{"formula": "NaMg2Cr2F14", "sg": "C2/m", "xc": "r2SCAN+U", "density [g/cm³]": 2.65, "energy above competing phases [meV/atom]": 38, "states at Fermi level [per eV per atom]": 0.46}
{"formula": "Zn2Ni2O5", "sg": "C2/m", "xc": "r2SCAN+U", "density [g/cm³]": 6.15, "energy above competing phases [meV/atom]": 52, "states at Fermi level [per eV per atom]": 0.17}
{"formula": "Ca2AlVO6", "sg": "I4_1/a", "xc": "r²SCAN", "density [g/cm³]": 3.51, "energy above competing phases [meV/atom]": 25, "cohesive energy [eV/atom]": 6.08}
{"formula": "Ti10W3N15", "sg": "P6_3/mcm", "case": "no spin", "xc": "r²SCAN", "density [g/cm³]": 7.37, "cohesive energy [eV/atom]": 6.67, "states at Fermi level [per eV per atom]": 0.24}
{"formula": "Sr3Co2O5(OH)2·2H2O", "sg": "C2", "xc": "r2SCAN+U+rVV10", "density [g/cm³]": 4.17, "energy above competing phases [meV/atom]": 80}
{"formula": "HfMo2O5", "sg": "P-1", "xc": "r²SCAN", "density [g/cm³]": 7.40, "energy above competing phases [meV/atom]": 179, "cohesive energy [eV/atom]": 6.41}
{"formula": "Sc3Se3S", "sg": "P-1", "xc": "r2SCAN+rVV10", "density [g/cm³]": 4.40, "energy above competing phases [meV/atom]": 4, "cohesive energy [eV/atom]": 5.45, "states at Fermi level [per eV per atom]": 0.31}
{"formula": "AlTiSe3", "sg": "Cmc2_1", "xc": "r2SCAN+rVV10", "density [g/cm³]": 4.72, "energy above competing phases [meV/atom]": 32, "cohesive energy [eV/atom]": 4.51, "states at Fermi level [per eV per atom]": 0.24}
{"formula": "manganous oxide", "sg": "P4/nmm", "xc": "r2SCAN+U+rVV10", "density [g/cm³]": 5.00, "measured": "MnO (Fm-3m): density = 5.37 g/cm³ (296 K)"}
{"formula": "ZrTiCr2Mn2", "sg": "Imm2", "xc": "r²SCAN", "density [g/cm³]": 6.36, "energy above competing phases [meV/atom]": 83, "cohesive energy [eV/atom]": 3.97, "states at Fermi level [per eV per atom]": 0.88}
{"formula": "NbPdZn2", "sg": "C2/m", "xc": "r²SCAN", "density [g/cm³]": 9.13, "energy above competing phases [meV/atom]": 97, "cohesive energy [eV/atom]": 3.67, "states at Fermi level [per eV per atom]": 0.39}
{"formula": "Mg2(BO3)(OH)", "sg": "Ama2", "xc": "r2SCAN+rVV10", "density [g/cm³]": 1.89, "cohesive energy [eV/atom]": 5.45}
{"formula": "Cu11O5", "sg": "P-1", "xc": "r²SCAN", "density [g/cm³]": 7.08, "cohesive energy [eV/atom]": 3.94, "states at Fermi level [per eV per atom]": 0.192}
{"formula": "BaTaO3", "sg": "Pm-3m", "xc": "PBEsol", "density [g/cm³]": 9.02, "energy above competing phases [meV/atom]": 0, "states at Fermi level [per eV per atom]": 0.23}
{"formula": "Ruddlesden-Popper Sr3Cr2O7", "xc": "r²SCAN", "density [g/cm³]": 5.46, "energy above competing phases [meV/atom]": 10, "cohesive energy [eV/atom]": 5.44, "states at Fermi level [per eV per atom]": 0.40}
{"formula": "MgFeGa", "sg": "Pnma", "xc": "r²SCAN", "density [g/cm³]": 5.38, "energy above competing phases [meV/atom]": 18, "cohesive energy [eV/atom]": 3.20, "states at Fermi level [per eV per atom]": 0.41}
{"formula": "Hf2NbFe", "sg": "R-3m", "xc": "r²SCAN", "density [g/cm³]": 11.33, "energy above competing phases [meV/atom]": 59, "cohesive energy [eV/atom]": 5.99, "states at Fermi level [per eV per atom]": 0.65}
{"formula": "MgHg3O4", "sg": "P-1", "xc": "r2SCAN+rVV10", "density [g/cm³]": 9.89, "cohesive energy [eV/atom]": 3.00}
{"formula": "BiMoO3", "sg": "P1", "xc": "r2SCAN+rVV10", "density [g/cm³]": 7.62, "energy above competing phases [meV/atom]": 55, "cohesive energy [eV/atom]": 5.15, "states at Fermi level [per eV per atom]": 0.20}
{"formula": "InAl4As5", "sg": "I-4", "xc": "r2SCAN+rVV10", "density [g/cm³]": 4.19, "energy above competing phases [meV/atom]": 1, "cohesive energy [eV/atom]": 3.85}
{"formula": "Sr2SnC3", "sg": "Fmmm", "xc": "r2SCAN+rVV10", "density [g/cm³]": 4.01, "energy above competing phases [meV/atom]": -9, "cohesive energy [eV/atom]": 5.47, "states at Fermi level [per eV per atom]": 0.16}
{"formula": "MoCo3Ni3", "sg": "Imm2", "xc": "r²SCAN", "density [g/cm³]": 9.37, "energy above competing phases [meV/atom]": 76, "cohesive energy [eV/atom]": 4.78, "states at Fermi level [per eV per atom]": 0.75}
{"formula": "magnesium carbodiimide", "sg": "Pnma", "xc": "r2SCAN+rVV10", "density [g/cm³]": 2.57, "energy above competing phases [meV/atom]": 27, "cohesive energy [eV/atom]": 5.55}
{"formula": "La2CdIn", "sg": "Fm-3m", "xc": "r²SCAN", "density [g/cm³]": 6.79, "energy above competing phases [meV/atom]": -5, "cohesive energy [eV/atom]": 3.36, "states at Fermi level [per eV per atom]": 0.56}
{"formula": "PrCd3O5", "sg": "Cmcm", "xc": "r²SCAN", "density [g/cm³]": 7.49, "energy above competing phases [meV/atom]": 110, "states at Fermi level [per eV per atom]": 0.35}
{"formula": "manganous fluoride", "sg": "R-3m", "xc": "r2SCAN+U", "density [g/cm³]": 3.60, "energy above competing phases [meV/atom]": 95, "measured": "MnF2 (P42/mnm): density = 3.98 g/cm³ (given as specific gravity)"}
{"formula": "lithium tetraiodogallate", "sg": "P2_1/c", "xc": "r2SCAN+rVV10", "density [g/cm³]": 4.50, "energy above competing phases [meV/atom]": -28, "cohesive energy [eV/atom]": 2.59}
{"formula": "NbGe3", "sg": "P4/mmm", "xc": "r²SCAN", "density [g/cm³]": 6.88, "energy above competing phases [meV/atom]": 321, "cohesive energy [eV/atom]": 4.44, "states at Fermi level [per eV per atom]": 0.34}
{"formula": "WSe3", "sg": "P3", "xc": "r2SCAN+rVV10", "density [g/cm³]": 7.70, "energy above competing phases [meV/atom]": 50, "cohesive energy [eV/atom]": 4.54}
{"formula": "PtIr2O6", "sg": "Pnnm", "xc": "r²SCAN", "density [g/cm³]": 11.65, "energy above competing phases [meV/atom]": 16, "cohesive energy [eV/atom]": 4.93, "states at Fermi level [per eV per atom]": 0.43}
{"formula": "Mn2Ti3N5", "sg": "Immm", "xc": "r²SCAN", "density [g/cm³]": 5.68, "energy above competing phases [meV/atom]": 22, "cohesive energy [eV/atom]": 5.83, "states at Fermi level [per eV per atom]": 0.36}
{"formula": "Sr2Ru3O9", "sg": "I23", "xc": "r²SCAN", "density [g/cm³]": 5.44, "energy above competing phases [meV/atom]": 10, "cohesive energy [eV/atom]": 5.23, "states at Fermi level [per eV per atom]": 0.34}